{"formula": "the gas-phase reaction Al(CH3CH(CH3)O)(CH3)2 + SiH3OH → Al(CH3CH(CH3)O)(OSiH3)(CH3) + CH4", "case": "second reactant: a molecular model of a lone silanol, in its smallest model; surface modeled: silica", "xc": "PBE0-D3(BJ)//ωB97X-D3(BJ)", "remark": "not checked against measurements", "298 K activation enthalpy for the singlet channel measured from the separated-reactant asymptote [kJ/mol]": -27.9}
{"formula": "β-Si₃N₄(0001) with 6.0 NH₂/nm² and 6.0 NH/nm²", "case": "band of the C-H stretch of CH3 bonded to N (mixed with the symmetric C-H stretch of CH2 bonded to C and N; the 4th highest in wavenumber of 4 such; 2 modes per cell) at the reacting site after the step N-H* + Hf(NEtMe)4 → N-Hf(NEtMe)3* + HNEtMe, simulation cell of 1.5 nm²", "xc": "rev-vdW-DF2", "remark": "the product may have lower forms", "⟨d⟩ of the stretching bonds [Å]": 1.114}
{"formula": "the reaction Sc(Me-amd)* → Sc* + Me-amd* on Al/Sc-terminated Al3Sc(111)", "case": "Me-amd: N,N'-dimethylacetamidinate", "xc": "rev-vdW-DF2", "transition-state Sc–N bond length for the bond being broken [Å]": 2.86, "imaginary frequency of the transition state (magnitude, rigid slab) [1/cm]": 83, "net QTAIM charge on the adsorbate in the transition state [e]": -0.05, "ZPE correction to E_a,fwd [eV]": -0.02}
{"formula": "rock-salt magnesium oxide", "case": "Ni_Mg center, N_defect = 1e20 cm^-3, charge state +2, free-carrier scattering omitted", "xc": "HSE06 (partly with r2SCAN force constants) + T-matrix and Boltzmann transport", "remark": "the same calculation in r2SCAN missed its lab check on dopants that give free carriers; the defect's scattering is probably a little low", "suppression of the phonon thermal conductivity at 300 K [%]": 18, "added lattice thermal resistivity Δ(1/κ_L) at 300 K [m K/kW]": 3.9}
{"formula": "monoclinic HfO2(001) on amorphous SiO2", "case": "O atom (bonded to 1 Si at 1.67 Å and 1 Hf at 1.92 Å with an angle of 137°; bonded to the added Hf; 2.4 Å into the amorphous SiO2 from the interface) at interstitial Hf (charge -2; 1.1 Å into the amorphous SiO2 from the interface) in a stack", "xc": "r2SCAN ΔSCF on HSE06 geometries", "remark": "atoms' shifts narrowly missed their lab check; one small model of the interface; includes a wider rearrangement of the stack; atoms move off their sites; includes this model's interface dipole", "O 1s core-level shift (CLS) referenced to the mean binding energy within the m-HfO₂ in the absence of the defect [eV]": -1.50}
{"formula": "otherwise clean (2×1)-Si(001) with a lone Sb atom right below the active site", "case": "reaction Cl* + H* → HCl(g) (recombinative desorption) at neighbouring atoms of two dimers in one row (Si-Cl and Si-H), surface supercell of 2.36 nm²", "xc": "r2SCAN+rVV10", "remark": "the saddle may be that of another motion", "R(Cl-H) in the transition-state geometry, new bond [Å]": 1.33, "transition-state interatomic distance of the Si–H bond broken in the reaction [Å]": 2.31, "transition-state interatomic distance of the Si–Cl bond broken in the reaction [Å]": 3.64, "lower-bound estimate of the transition structure's imaginary frequency [1/cm]": 18}
{"formula": "amorphous In-Zn oxide (In:Zn = 1:3)", "case": "O atom (bonded to 1 In and 3 Zn at 1.92 to 2.20 Å) (the lower in coupling of 2 such), defect-free, quenched sample 3", "xc": "HSE06 on r2SCAN geometries", "remark": "such values missed their lab check; a learned potential made the glass", "C_Q(¹⁷O) [MHz]": 2.15}
{"formula": "Mo(cyclo[CCHCHCHCHCH]) adsorbed on Mo/N-terminated β-Mo2N(001)", "xc": "RPBE//rev-vdW-DF2", "remark": "the same calculation in rev-vdW-DF2 missed its lab check", "formation energy relative to Mo(s), CH₄(g) and H₂(g) [eV]": 8.44}
{"formula": "one Re atom on free-standing pristine monolayer 1T-SnS2", "xc": "rev-vdW-DF2 on r2SCAN+rVV10 geometries", "remark": "not checked against measurements", "penetration barrier through the sheet from the most stable site [eV]": 4.01}
{"formula": "N2H4 adsorbed on bare AlN(10-10)", "case": "coverage 1.08 per nm², intact", "xc": "rev-vdW-DF2//r2SCAN+rVV10", "remark": "not checked against measurements", "adsorption energy (negative if bound) [eV]": -2.52}
{"formula": "Ta5B6", "sg": "Cmmm", "case": "r2SCAN structure, axes a < c < b", "xc": "HSE06 + Boltzmann transport with a constant mean free path", "remark": "the same calculation in r2SCAN missed its lab check", "apparent carrier density 1/(e·abs(⟨R_H⟩)) at 295 K [×10²² cm⁻³]": 2.20, "Hall mobility at 295 K divided by the mean free path in nm [cm²/(V s)]": 2.17}
{"formula": "amorphous Ga2O3", "case": "O atom (bonded to 3 Ga; 2.59 Å from the defect) at interstitial H (charge -1; as H on metal; nearest metals Ga at 1.5 Å, Ga at 1.9 Å, Ga at 2.9 Å, Ga at 3.2 Å and Ga at 3.3 Å)", "xc": "r²SCAN", "remark": "such values missed their lab check; a learned potential made the glass; usually not the lowest form at this charge", "C_Q(¹⁷O) [MHz]": 5.34, "asymmetry parameter of the nuclear quadrupole interaction": 0.51}